Computed values

crystal  symmetry  system  theory  result  measured
Ag3SCl  R3, No. 146  -  r2SCAN+rVV10  net magnetic moment 0.00 μB/atom  -
Lu2TaC2  R-3m  -  r2SCAN+rVV10  net magnetic moment 0.00 μB/atom  -
Co6NiRh  Fm-3m  -  r2SCAN  largest atomic moment 2.05 μB; magnetisation 1.68 T; size of the spin polarisation at Fermi level 55 %; lead of parallel spins over the best other order 124 meV per magnetic atom  -
ZrVGe  P4/nmm, No. 129  -  r2SCAN  formation energy -0.75 eV/atom  -
AgBr (silver bromide)  Pm-3m, No. 221  -  HSE06  calculated least direct gap 1.54 eV; density 5.45 g/cm³; energy above competing phases 210 meV/atom  AgBr (Fm-3m): density 6.47 g/cm³ (single crystal, 293 K); AgBr (phase not stated): smallest direct gap 4.44 eV (4.2 K, exciton peak plus binding energy, optical absorption)
NO2Br  Pmmn, No. 59  -  r2SCAN+D4  volume 20.1 Å³/atom  -
K2CoO3  Cmcm  -  r2SCAN  largest atomic moment 2.79 μB; magnetisation 0.00 T; lead of parallel spins over the best other order -336.4 meV per magnetic atom  -
AgBiS2 (silver bismuth sulfide)  R-3m, No. 166  -  r2SCAN+D4  density 7.22 g/cm³; energy above competing phases 0 meV/atom  AgBiS2 (matildite, P-3m1): density 6.9 g/cm³ (specific gravity of mineral)
Hf7O11N2  P1  -  PBE  volume 11.7 Å³/atom  -
B9O13Cl  C2  -  r2SCAN+rVV10  volume 10.1 Å³/atom  -
SmPO4  P6222  temperature: 1200  PET-OMat corrected by r2SCAN, by classical dynamics at 300 K  linear thermal expansion at 300 K in dynamics under a potential corrected by DFT 5.7 10⁻⁶/K  -
YMn4Au3  P4/mmm  -  r2SCAN  volume 17.5 Å³/atom  -